Computed values

wurtzite AlN [P63mc, No. 186], Au atom occupying an Al lattice site, charge 0, spin 1, about C1 symmetry, nucleus: Al with 4 N at 1.86 to 1.89 Å, 3.25 Å from the atom with the most spin | r²SCAN on HSE06 geometries (remark: the isotropic part lacks core polarization) | isotropic hyperfine parameter a for ²⁷Al -8.04 MHz | ²⁷Al anisotropic hyperfine constant b (A∥ = a + 2b) 0.23 MHz
corundum (Al2O3), interstitial Cu atom neighboring a N atom occupying an O lattice site, charge -1, spin 1/2, about C1 symmetry, nucleus: Al with 5 O at 1.79 to 2.08 Å and 1 Cu at 2.12 Å, with the most spin | DFT-HSE06 (remark: this charge is never the stable one; the isotropic part lacks core polarization) | isotropic hyperfine parameter a for ²⁷Al 1121 MHz | ²⁷Al anisotropic hyperfine constant b (A∥ = a + 2b) 30.3 MHz